Calculated properties

Crystal	Space group	Case	Method	Drude plasma frequency [eV]
L21 InCu2Y	-	-	r2SCAN, from the optical spectrum	5.00
AgIrNd2	P2_1/m, #11	wavelength: 350, thickness: 10	PBEsol, from the optical spectrum	3.70
Hf3ScN4	Pm-3m, #221	-	r2SCAN, from the optical spectrum	8.10
Al3Ho2Si2	C2/m, #12	-	r2SCAN, from the optical spectrum	4.38
γ-AlTi	P4/mmm, #123	-	r2SCAN, from the optical spectrum	4.23
AlFe4Si3	R3, #146	-	r2SCAN, from the optical spectrum	2.52
ZrHf4C4	I4/m, #87	-	r2SCAN, from the optical spectrum	3.44
Sn2Zr	Fddd, #70	-	r2SCAN, from the optical spectrum	4.75
IrCu2Al7	P4/mnc	-	r2SCAN, from the optical spectrum	3.34
Rh2Th5	C2/c, #15	-	r2SCAN, from the optical spectrum	2.74
Ta5Mo4Fe	P4/mmm	-	r2SCAN, from the optical spectrum	5.50
Pd4Tm3Ge4	Immm, #71	-	r2SCAN, from the optical spectrum	3.13
Hf4TiN4	I4/m	-	r2SCAN, from the optical spectrum	3.68
Fe7Sc3B2	R-3m, #166	-	r2SCAN, from the optical spectrum	2.80
In2RuLi	Fm-3m, #225	-	r2SCAN, from the optical spectrum	6.13
Mg2Pd3Sb	P-3m1	-	r2SCAN, from the optical spectrum	5.90
LaCa4Te5	I4/mmm, #139	-	r2SCAN, from the optical spectrum	2.13
HfTi4Bi4	I4/m	wavelength: 555, thickness: 200	PBEsol, from the optical spectrum	2.32
AlIn3Sc4	P4/mmm, #123	-	r2SCAN, from the optical spectrum	3.62
La8Ge5Te	I-4, #82	wavelength: 633, thickness: 10	PBEsol, from the optical spectrum	1.83
Mg7Pt2Au2	Imm2	-	r2SCAN, from the optical spectrum	5.33
Bi3Cu2Sb3O14	R-3m	-	r2SCAN, from the optical spectrum	0.51
BaIrIn4	Pmma	-	r2SCAN, from the optical spectrum	3.38
InCuPdHf	F-43m, #216	wavelength: 555, thickness: 200	PBEsol, from the optical spectrum	4.18
Nb5Sr4O15	C2/m, #12	-	r2SCAN+rVV10, from the optical spectrum	3.72
InPt2Te3	P-3m1, #164	-	r2SCAN, from the optical spectrum	2.70
InNi2La2	P4/mbm, #127	-	r2SCAN, from the optical spectrum	3.61
BiTi2Zr	P4_2/mmc, #131	-	r2SCAN+rVV10, from the optical spectrum	2.93
Mo3Al2GeSi3	I4mm	-	r2SCAN+rVV10, from the optical spectrum	3.26
MnCu4Te4	I-42m, #121	-	r2SCAN, from the optical spectrum	3.25
AuNb2Ta	Cmmm, #65	-	r2SCAN, from the optical spectrum	5.42
InHg2Pd5	I4/mmm, #139	-	r2SCAN, from the optical spectrum	5.36